Q: What does rev-vdW-DF2 give for the reaction AlI* → Al* + I* on Al/Ni-terminated NiAl(110) precovered with 3.2 I per nm² (lateral cell area: 0.94 nm²) (remark: this method puts whole depositions too far uphill)?
A: The reaction energy (each species adsorbed separately) is 0.56 eV.

Task: estimate the rev-vdW-DF2//r²SCAN+rVV10 result for the reaction O-H* + Ru(EtCp)2 → O-Ru(EtCp)* + EtCpH (Ru(EtCp)2 = bis(ethylcyclopentadienyl)ruthenium) at a full inhibitor layer of acetic acid (bound by AcOH + OH* → C2H3O2* + H2O; 4.1 per nm²), less one molecule per cell, on a-TiO₂ (4.1 OH/nm²) (slab cell with a surface area of 1.46 nm²) (remark: not checked against measurements; one patch of a glass that a learned potential made; the separated products may be too high).
Answer: reaction energy (from the separated reactants to the separated products) 1.72 eV

Q: What does rev-vdW-DF2 give for Rh(PF₃)_ads → Rh_ads + PF₃_ads on rhodium (211) (remark: this method puts whole depositions too far uphill)?
A: The reaction energy (each species adsorbed separately) is -0.07 eV.

Task: estimate the r²SCAN on r²SCAN+rVV10 geometries result for the reaction Si-H + H2O → Si-OH + H2 of one molecule with one Si-H bond in hydrogenated amorphous silicon nitride (SiN:H) with 20% H (modelled as Si44N62H26) (at one 1.48 Å bond picked as typical, with the attacked Si bonded to H at 1.48, N at 1.74, N at 1.75 and N at 1.78 Å, and the leaving H to 1 Si) (remark: the same calculation in r2SCAN+rVV10 missed its lab check on reaction energies; the glass is a bond-switching model).
Answer: reaction energy (from the free gas and the empty glass, with the by-product removed to the gas, negative if favourable) -1.06 eV